DFT results

ordered Al0.25Ga0.75Sb in P3m1, at 6 GPa
functional: DFT-PBE
mean electron effective mass: 0.07 electron masses

Ge2SbGaTe5 in P3m1, +2.4% biaxial strain in the (0001) plane
functional: LDA (VWN)
remark: doubtful: the k-mesh, or the interpolation on it, may be too coarse
density of states within about 0.2 eV of the Fermi level: 0.241 states/eV per atom

strontium titanium oxide (SrTi3O6) in P4/mmm
functional: DFT-PBEsol
density: 4.784 g/cm³
mean distance to the nearest neighbour: 2.063 Å
lattice constant a: 3.849 Å
lattice constant c: 7.669 Å
mean distance from the Sr site to its 12 nearest neighbours: 2.774 Å

VPtTe4 in P-3m1
functional: DFT-PBEsol
volume: 25 Å³ per atom

ordered Mg0.75Zn0.25O in Pm-3m, at 15 GPa
functional: GW (G₀W₀@PBE)
theoretical band gap: 5.1 eV

Zr4AgCu in C2/m, +1.5% uniaxial strain along [010]
functional: DFT (LDA)
theoretical band gap: 0.0 eV

rutile (titanium dioxide)
functional: MACE-MPA-0 (machine-learned potential)
elastic constant C44: 109.0 GPa
Poisson's ratio (Hill average): 0.278
experimental value: C44 = 124.4 GPa (rutile, single crystal, 298 K, adiabatic), Poisson's ratio = 0.28 (rutile)

PbGeO2 in Cmc2_1
functional: MACE-MPA-0 (machine-learned potential)
remark: without LO-TO splitting
highest zone-center phonon frequency: 526 cm⁻¹

lead calcium niobium oxide (PbCaNb2O6) in P4/mmm
functional: DFT-PBEsol
formation energy: -2.4 eV per atom

sodium vanadium oxide (Na8VO6) in P1
functional: DFT-r2SCAN
net magnetic moment: 0.1 μB per atom

ordered Mg0.625Cd0.375S in P222, +1% uniaxial strain along [100]
functional: DFT-PBEsol
lattice constant a: 5.751 Å
lattice constant b: 5.702 Å
lattice constant c: 11.40 Å
density: 3.177 g/cm³
mean distance to the nearest neighbour: 2.461 Å
shortest distance from S to its first shell of neighbours: 2.445 Å

MoReSe3Te in P3m1, at 3 GPa
functional: rev-vdW-DF2
change in volume: -6.238 %

TaNbP2 in Pc, +1% biaxial strain in the (001) plane
functional: PET-OMat-S+D3(BJ) (machine-learned potential)
remark: without LO-TO splitting
highest zone-center phonon frequency: 409 cm⁻¹

ordered PbSe0.5Te0.5 in R-3m
functional: DFT-PBEsol
volume: 31 Å³ per atom

rubidium gold oxide (RbAu3O2) in P-3m1
functional: MACE-MPA-0 (machine-learned potential)
lowest optical phonon at the zone centre (negative if imaginary): 36.68 cm⁻¹

strontium tin zirconium oxide (SrSnZr2O6) in Pmm2
functional: DFT-PBEsol
mean electron effective mass: 0.74 electron masses